{"formula": "bare Si(100), with buckled dimers (p(2×2))", "case": "O atom (bonded to C, and to Si of the surface) of intact adsorbed acetone, coverage 0.85 per nm²", "xc": "HSE06 ΔSCF on r2SCAN+rVV10 geometries", "remark": "not checked against measurements", "core-level O 1s binding-energy shift (relative to O bonded to C in gaseous acetone) [eV]": -1.94}
{"formula": "amorphous InGaZnO4", "case": "O atom (bonded to 3 Ga; 2.72 Å from the defect) at an O vacancy (charge 0; the missing O was bonded to 1 In, 1 Ga and 1 Zn; nearest metals Zn at 1.6 Å, Ga at 1.9 Å, In at 1.9 Å, Ga at 2.6 Å and Ga at 3.0 Å)", "xc": "r2SCAN meta-GGA", "remark": "such values missed their lab check; a learned potential made the glass", "quadrupole coupling C_Q of ¹⁷O [MHz]": 6.19, "field-gradient asymmetry η": 0.31}
{"formula": "Cu (copper)", "sg": "Fm-3m", "case": "substitutional-interstitial Ti-B pair (Ti on the Cu site), 108-site supercell, pair separation 4.09 Å, 1 common host neighbor, B coordinated by 6 Cu", "xc": "r2SCAN meta-GGA", "remark": "not checked against measurements; the lone B has another site of nearly the same energy", "binding energy (positive if they attract) [eV]": -0.016}
{"formula": "bare monoclinic HfO2(001)", "case": "etch step PF3(g) → F (on 2 Hf) + PF2 (on 1 Hf and 1 O) (PF3 breaking its P-F bond), 1.06 nm² cell", "xc": "r2SCAN+rVV10", "remark": "not checked against measurements; the surface is metastable, as it has a lower form", "activation barrier (from the adsorbed state) [eV]": 0.04, "transition-state energy (relative to the separated reactants) [eV]": -0.83, "reverse barrier [eV]": 2.43, "overall barrier (largest rise from any state to a later one) [eV]": 0.04}
{"formula": "elementary step CH2CC* + * → CH2C* + C* on Ru(0001)", "xc": "RPBE//rev-vdW-DF2", "remark": "not checked against measurements", "reaction energy (each species adsorbed separately) [eV]": -0.53}
{"formula": "surface reaction between Al(CH3)3F* and RhF5* giving Al(CH3)2F* and Rh(CH3)F5* on rhodium (111)", "xc": "optB88-vdW//rev-vdW-DF2", "remark": "the same calculation in rev-vdW-DF2 missed its lab check; a bond is so stretched that an adsorbate may be little more than its pieces; a pose with a barely broken bond is lower; only an estimate, as no saddle converged; further bonds break past the saddle", "activation barrier from the separately adsorbed reactants [eV]": 0.69}
{"formula": "amorphous ZrF4 model", "case": "reaction ZrCl3* + F* + SiCl4(g) → ZrCl4* + SiFCl3(g) at a top Zr atom (originally bonded to 6 F), 1.39 nm² surface cell", "xc": "HSE06-D3(BJ)//r2SCAN+rVV10", "remark": "not checked against measurements; a state may be metastable; one site of one small amorphous model", "reaction energy of the ligand's uptake [eV]": 0.14}
{"formula": "methylated a-SiO2 representing SiOCH, with surface densities of 2.8 nm⁻² for Si-CH3 and 1.4 nm⁻² for OH", "case": "reaction O-H* + CoCp2 → O-Co(C5H5)* + CpH (CoCp2 = bis(cyclopentadienyl)cobalt), 1.45 nm² periodic slab, gas held at 10 Pa", "xc": "transition-state theory on rev-vdW-DF2//r2SCAN+rVV10", "remark": "not checked against measurements; its electronic state is in doubt; one patch of a glass that a learned potential made; the slab may have a lower form", "Arrhenius activation energy of desorption of the gaseous product (250 °C) [eV]": 1.47, "log10 of the rate constant of desorption of the gaseous product in s⁻¹ (250 °C)": 5.0}
{"formula": "the reaction SiOC(CH3)(CHC(CH3)(O))* → acac* + Si* on Mo(321)", "case": "acac: acetylacetonate", "xc": "harmonic transition-state theory on optB88-vdW//rev-vdW-DF2", "remark": "the same calculation in rev-vdW-DF2 missed its lab check on barriers", "log10 of the forward rate constant in s⁻¹ (200 °C)": 12.5, "log10 of the forward rate constant in s⁻¹ (300 °C)": 12.5, "log10 of the forward rate constant in s⁻¹ (400 °C)": 12.5, "log10 of the backward rate constant in s⁻¹ (300 °C, per site at unit coverages)": 6.8}
{"formula": "the gas-phase dissociation TeBr(NH2) → Te(NH2) + Br", "xc": "PBE0-D3(BJ)//ωB97X-D3(BJ)", "remark": "not checked against measurements", "bond dissociation energy at 0 K [eV]": 2.33}
{"formula": "wurtzite zinc oxide", "case": "H_i–v_O center, spin magnetic moments of 1 and 0 μB in charge states +2 and +1, respectively, metastable in charge state +1", "xc": "HISS", "remark": "one charge is never the lowest (negative U); the pair isn't bound at some charges", "mass-weighted displacement ΔQ between the charge states (+2/+1) [amu^½ Å]": 6.02, "largest displacement of an atom between the charge states (+2/+1) [Å]": 0.38}
{"formula": "amorphous Si2N2O with 1.7 NH2, 3.4 OH and 3.4 NH per nm²", "case": "surface N atom (bonded to 3 Si; 2.8 Å below the surface's top heavy atom; one of 6 alike)", "xc": "PBEsol ΔSCF on r2SCAN+rVV10 geometries", "remark": "its lab check passed, but had no case like this; one small patch, and a learned potential made the glass; the surface is metastable, as it has a lower form", "core-level N 1s binding energy (from the vacuum level, calibrated to one measured line) [eV]": 402.32, "core-level N 1s binding-energy shift (relative to the substrate's own line) [eV]": 0.03}
{"formula": "4H-silicon carbide", "case": "point defect Ag_Si, hexagonal Si site, spin moment 2 μB in charge state -1 and 1 μB in charge state -2", "xc": "HSE06 hybrid DFT", "remark": "the spin is unsure; such barriers missed their lab check, and real ones can be far lower", "Marcus capture barrier (electron capture at charge -1) [eV]": 0.70}
{"formula": "breaking of the Y-O bond in a cluster model of Y2O3, Y(OH)F(H2O)-OY(OH)2(H2O), on reaction with OH⁻ in the aqueous phase", "case": "microsolvated by 3 additional H2O, c(etchant) = 1 mol/L, bond hydrolysis", "xc": "LC-ωPBE-D3(BJ)/SMD//B3LYP-D4", "remark": "this method missed its lab check; the metal has fewer neighbors than in many solids, so may react far more easily than its film; the metal may hold too few waters; ωB97M-V's barriers on metals are below measured ones; forms with a further bridge, which can be much lower, were left out", "Gibbs energy barrier at 25 °C (largest rise from the reactants or any minimum reached first) [kJ/mol]": 38.1, "log10 of the Eyring rate per bond in s⁻¹ (25 °C, 1 mol/L of etchant)": 6.1}
{"formula": "gaseous GaMe(NEt2)", "case": "name: (diethylamido)(methyl)gallium", "xc": "ωB97M-V//ωB97X-D3(BJ)", "Ga 4p share of the orbital emptied by vertical ionization [%]": 37, "Ga 4s share of the orbital emptied by vertical ionization [%]": 28, "C 2p share of the orbital emptied by vertical ionization [%]": 16, "N 2p share of the orbital emptied by vertical ionization [%]": 5, "H 1s share of the orbital emptied by vertical ionization [%]": 4, "share of the orbital emptied by vertical ionization that lies outside the free atoms' occupied shells [%]": 6}
{"formula": "pseudomorphic ruthenium on iridium (100)", "case": "film thickness of 3 monolayers", "xc": "r2SCAN+rVV10", "work function [eV]": 4.87, "shortest distance from the first layer to substrate Ir [Å]": 2.66, "Bader charge per atom of the first layer [e]": 0.13, "magnitude of the top layer's Hirshfeld spin moment per atom [μB]": 0.71, "top layer's d-band centre relative to the Fermi level [eV]": -1.46}
{"formula": "Si monovacancy near the SiO2/Si(001) interface (model 3)", "case": "8.8 Å into Si from interface 2, 4-fold Si-coordinated site", "xc": "r2SCAN meta-GGA", "remark": "one site in one model; one charge is only metastable; the same calculation in HSE06 missed its lab check", "transition level above valence band of Si (+2/+1) [eV]": -0.31, "transition level above valence band of Si (+1/0) [eV]": -0.06}
{"formula": "first transition state in the aqueous cleavage of the Si-O bond of Si(OH)2F-OSi(OH)3 (a cluster model of SiO2) by water (helped by acetic acid)", "case": "3 further explicit waters, etchant at 1 mol/L, associative path; at this point: Si-O forms", "xc": "ωB97M-V/SMD//B3LYP-D4", "Si-O Wiberg bond order (bond to the leaving group)": 0.73, "intrinsic atomic orbital charge on the central Si [e]": 1.96, "intrinsic atomic orbital charge on the leaving O [e]": -1.02, "Si-O Wiberg bond order (forming bond)": 0.20}
{"formula": "an isolated pair of neutral F and Zr atoms", "case": "lowest electronic state found, classical scattering by the repulsive part of the potential, by centre-of-mass energy", "xc": "scalar-relativistic LDA", "remark": "not checked against measurements", "momentum-transfer cross section (at 100 eV) [Å²]": 2.66, "momentum-transfer cross section (at 300 eV) [Å²]": 1.65, "momentum-transfer cross section (at 1000 eV) [Å²]": 0.837, "momentum-transfer cross section (at 3000 eV) [Å²]": 0.378}
{"formula": "cubic diamond (carbon)", "case": "point defect O_C, defect charge of +2", "xc": "GGA-PBEsol", "remark": "from a small supercell, whose images affect the defect strongly", "distance from O to C (the 4 nearest C) [Å]": 1.66, "stretching force constant between O and C (the 4 nearest C) [eV/Å²]": -5.8}
{"formula": "an isolated pair of neutral Xe and Os atoms", "case": "lowest electronic state found, relative to the separate atoms", "xc": "scalar-relativistic MP2", "remark": "not checked against measurements; lacks spin-orbit coupling, which matters here; less sure, as one determinant describes the pair poorly", "interaction energy (2.2 Å apart) [eV]": 2.381}
{"formula": "O-deficient site (V_O) with 2 F added, close to the a-Al2O3/a-InGaZn4O7 interface", "case": "depth in a-InGaZn4O7 = 0.2 Å, relative to interface 2", "xc": "r2SCAN meta-GGA", "remark": "one site in one model; a lower structure may be missing; not checked against measurements", "binding energy (positive if bound) relative to 2 free F atoms (Fermi level at the VBM of amorphous InGaZn4O7) [eV]": 7.57, "binding energy (positive if bound) relative to 2 free F atoms (Fermi level at mid-gap of amorphous InGaZn4O7) [eV]": 8.89, "binding energy (positive if bound) relative to 2 free F atoms (Fermi level at the CBM of amorphous InGaZn4O7) [eV]": 10.21}
{"formula": "wurtzite aluminum nitride", "sg": "P6_3mc", "case": "point defect Nb_Al", "xc": "DD-RSH-CAM", "remark": "a charge may not be stable", "lowest stable charge [e]": -2}
{"formula": "the reaction cyclo[CCCHCHCH]* → CHCHCCCH* on Co/Si-terminated CoSi(100) precovered with 16.2 Si per nm²", "case": "1.17 nm² cell", "xc": "RPBE//rev-vdW-DF2", "remark": "the barrier may be far too high, as the path may not begin at the reactant's lowest pose; the surface itself rearranges; the layer rearranges into a lower form than its reference; the layer is metastable", "energy of the transition state less that on the clean surface, both relative to the gas [eV]": 0.24}
{"formula": "L21 AgAuZn2", "expt.": "a = 6.296 Å (L2_1 Cu2MnAl type, slow cooled to room temperature)", "xc": "GGA-PBEsol", "lattice constant a [Å]": 6.2413}
{"formula": "NaSn5", "sg": "P-42_1m", "case": "r2SCAN-optimized geometry", "xc": "r2SCAN + spin-orbit coupling + Boltzmann transport with a constant mean free path", "remark": "the same calculation in r2SCAN missed its lab check; so anisotropic that a polycrystal's value can lie far from the mean", "ordinary weak-field Hall coefficient at 295 K (negative if electron-like) (field along a) [×10⁻¹⁰ m³/C]": -25.6, "ordinary weak-field Hall coefficient at 295 K (negative if electron-like) (field along c) [×10⁻¹⁰ m³/C]": -0.910, "ordinary weak-field Hall coefficient at 295 K (negative if electron-like) (averaged over directions) [×10⁻¹⁰ m³/C]": -17.4}